rhombohedral La7Mo7O30 in R-3
functional: Boltzmann equation in r²SCAN+U
remark: without scattering by spins
ratio of maximum to minimum directional lattice thermal conductivity at 300 K from the Boltzmann transport equation with r2SCAN+U: 1.16
lattice thermal conductivity along the least conductive direction at 300 K (BTE, r2SCAN+U): 1.98 W/mK
κl,avg at T = 300 K from r²SCAN+U: 2.10 W/mK

CuHg3O4 in C2/c
functional: Boltzmann equation in r²SCAN+U
remark: without scattering by spins
ratio of maximum to minimum directional lattice thermal conductivity at 300 K from the Boltzmann transport equation with r2SCAN+U: 2.60
lattice thermal conductivity along the least conductive direction at 300 K (BTE, r2SCAN+U): 1.68 W/mK
κl,avg at T = 300 K from r²SCAN+U: 2.68 W/mK

rhombohedral Cs5Tl3Ni8Cr12O48 in R3
functional: Boltzmann equation in r²SCAN+U
remark: without scattering by spins
ratio of maximum to minimum directional lattice thermal conductivity at 300 K from the Boltzmann transport equation with r2SCAN+U: 1.01
lattice thermal conductivity along the least conductive direction at 300 K (BTE, r2SCAN+U): 0.75 W/mK
Tr(κph)/3 at 300 K from the phonon Boltzmann equation at the r2SCAN+U level: 0.76 W/mK

Ba3CdCo2O6 in Pnma
functional: Boltzmann equation in r²SCAN+U
remark: without scattering by spins
ratio of maximum to minimum directional lattice thermal conductivity at 300 K from the Boltzmann transport equation with r2SCAN+U: 1.46
lattice thermal conductivity along the least conductive direction at 300 K (BTE, r2SCAN+U): 1.30 W/mK
κl,avg at T = 300 K from r²SCAN+U: 1.68 W/mK

monoclinic Sr7Mn4O13 in P21/c
functional: Boltzmann equation in r²SCAN+U
remark: without scattering by spins
ratio of maximum to minimum directional lattice thermal conductivity at 300 K from the Boltzmann transport equation with r2SCAN+U: 1.34
r2SCAN+U phonon thermal conductivity at 300 K in the direction of poorest heat conduction: 1.80 W/mK
Tr(κph)/3 at 300 K from the phonon Boltzmann equation at the r2SCAN+U level: 2.05 W/mK

orthorhombic MgNiO2 in Imma
functional: Boltzmann equation in r²SCAN+U
remark: without scattering by spins
ratio of maximum to minimum directional lattice thermal conductivity at 300 K from the Boltzmann transport equation with r2SCAN+U: 1.08
lattice thermal conductivity along the least conductive direction at 300 K (BTE, r2SCAN+U): 35.48 W/mK
Tr(κph)/3 at 300 K from the phonon Boltzmann equation at the r2SCAN+U level: 37.43 W/mK
κl,avg at T = 300 K and grain size d = 20 nm from r²SCAN+U: 7.1 W/mK

rhombohedral MgVO2 in R-3m
functional: Boltzmann equation in r²SCAN+U
remark: without scattering by spins
ratio of maximum to minimum directional lattice thermal conductivity at 300 K from the Boltzmann transport equation with r2SCAN+U: 1.68
lattice thermal conductivity along the least conductive direction at 300 K (BTE, r2SCAN+U): 19.76 W/mK
κl,avg at T = 300 K from r²SCAN+U: 28.7 W/mK

triclinic Ag3Cu8AuO6 in P-1
functional: Boltzmann equation in r²SCAN+U
ratio of maximum to minimum directional lattice thermal conductivity at 300 K from the Boltzmann transport equation with r2SCAN+U: 1.42
lattice thermal conductivity along the least conductive direction at 300 K (BTE, r2SCAN+U): 1.38 W/mK
mean phonon Γ/ω at 300 K (r2SCAN+U BTE): 3.68 %
Tr(κph)/3 at 300 K from the phonon Boltzmann equation at the r2SCAN+U level: 1.62 W/mK

monoclinic BaW2O6 in C2/m
functional: Boltzmann equation in r²SCAN+U
remark: without scattering by spins
ratio of maximum to minimum directional lattice thermal conductivity at 300 K from the Boltzmann transport equation with r2SCAN+U: 2.01
lattice thermal conductivity along the least conductive direction at 300 K (BTE, r2SCAN+U): 2.17 W/mK
κl,avg at T = 300 K from r²SCAN+U: 3.50 W/mK

monoclinic BaCuAs2O7 in P21/c
functional: Boltzmann equation in r²SCAN+U
remark: without scattering by spins
ratio of maximum to minimum directional lattice thermal conductivity at 300 K from the Boltzmann transport equation with r2SCAN+U: 2.21
lattice thermal conductivity along the least conductive direction at 300 K (BTE, r2SCAN+U): 1.07 W/mK
κl,avg at T = 300 K from r²SCAN+U: 1.90 W/mK

hexagonal MoBO3 in P63/m
functional: Boltzmann equation in r²SCAN+U
remark: without scattering by spins
ratio of maximum to minimum directional lattice thermal conductivity at 300 K from the Boltzmann transport equation with r2SCAN+U: 1.64
r2SCAN+U phonon thermal conductivity at 300 K in the direction of poorest heat conduction: 22.9 W/mK
Tr(κph)/3 at 300 K from the phonon Boltzmann equation at the r2SCAN+U level: 27.75 W/mK

tetragonal Ba2MnO4 in I4/mmm
functional: Boltzmann equation in r²SCAN+U
remark: without scattering by spins
ratio of maximum to minimum directional lattice thermal conductivity at 300 K from the Boltzmann transport equation with r2SCAN+U: 2.49
lattice thermal conductivity along the least conductive direction at 300 K (BTE, r2SCAN+U): 2.98 W/mK
κl,avg at T = 300 K from r²SCAN+U: 5.95 W/mK

tetragonal Mg15CoO16 in P4/mmm
functional: Boltzmann equation in r²SCAN+U
remark: without scattering by spins
ratio of maximum to minimum directional lattice thermal conductivity at 300 K from the Boltzmann transport equation with r2SCAN+U: 1.06
lattice thermal conductivity along the least conductive direction at 300 K (BTE, r2SCAN+U): 33.20 W/mK
κl,avg at T = 300 K from r²SCAN+U: 34.5 W/mK

monoclinic CuTi2O5 in C2/c
functional: Boltzmann equation in r²SCAN+U
remark: without scattering by spins
ratio of maximum to minimum directional lattice thermal conductivity at 300 K from the Boltzmann transport equation with r2SCAN+U: 1.41
lattice thermal conductivity along the least conductive direction at 300 K (BTE, r2SCAN+U): 4.77 W/mK
Tr(κph)/3 at 300 K from the phonon Boltzmann equation at the r2SCAN+U level: 5.45 W/mK

MnAl2O4 in P4122
functional: Boltzmann equation in r²SCAN+U
remark: without scattering by spins
ratio of maximum to minimum directional lattice thermal conductivity at 300 K from the Boltzmann transport equation with r2SCAN+U: 1.09
r2SCAN+U phonon thermal conductivity at 300 K in the direction of poorest heat conduction: 16.7 W/mK
Tr(κph)/3 at 300 K from the phonon Boltzmann equation at the r2SCAN+U level: 17.13 W/mK

orthorhombic VO (vanadium monoxide) in Cmcm
functional: Boltzmann equation in r²SCAN+U
remark: without scattering by spins
ratio of maximum to minimum directional lattice thermal conductivity at 300 K from the Boltzmann transport equation with r2SCAN+U: 1.29
lattice thermal conductivity along the least conductive direction at 300 K (BTE, r2SCAN+U): 31.60 W/mK
κl,avg at T = 300 K from r²SCAN+U: 35.3 W/mK

monoclinic NiMnO2F2 in P2/c
functional: Boltzmann equation in r²SCAN+U
remark: without scattering by spins
ratio of maximum to minimum directional lattice thermal conductivity at 300 K from the Boltzmann transport equation with r2SCAN+U: 1.45
lattice thermal conductivity along the least conductive direction at 300 K (BTE, r2SCAN+U): 13.32 W/mK
κl,avg at T = 300 K from r²SCAN+U: 15.5 W/mK

triclinic Ni6O7 in P-1
functional: Boltzmann equation in r²SCAN+U
remark: without scattering by spins
ratio of maximum to minimum directional lattice thermal conductivity at 300 K from the Boltzmann transport equation with r2SCAN+U: 1.26
lattice thermal conductivity along the least conductive direction at 300 K (BTE, r2SCAN+U): 8.30 W/mK
κl,avg at T = 300 K from r²SCAN+U: 9.70 W/mK

SrW2O6 in C2/m
functional: Boltzmann equation in r²SCAN+U
remark: without scattering by spins
ratio of maximum to minimum directional lattice thermal conductivity at 300 K from the Boltzmann transport equation with r2SCAN+U: 1.93
lattice thermal conductivity along the least conductive direction at 300 K (BTE, r2SCAN+U): 3.01 W/mK
Tr(κph)/3 at 300 K from the phonon Boltzmann equation at the r2SCAN+U level: 4.69 W/mK

monoclinic Ti3V2O9 in C2/c
functional: Boltzmann equation in r²SCAN+U
remark: without scattering by spins
ratio of maximum to minimum directional lattice thermal conductivity at 300 K from the Boltzmann transport equation with r2SCAN+U: 1.09
lattice thermal conductivity along the least conductive direction at 300 K (BTE, r2SCAN+U): 6.36 W/mK
Tr(κph)/3 at 300 K from the phonon Boltzmann equation at the r2SCAN+U level: 6.57 W/mK

monoclinic WSi2O6 in C2/c
functional: Boltzmann equation in r²SCAN+U
remark: without scattering by spins
ratio of maximum to minimum directional lattice thermal conductivity at 300 K from the Boltzmann transport equation with r2SCAN+U: 1.83
lattice thermal conductivity along the least conductive direction at 300 K (BTE, r2SCAN+U): 4.22 W/mK
Tr(κph)/3 at 300 K from the phonon Boltzmann equation at the r2SCAN+U level: 5.69 W/mK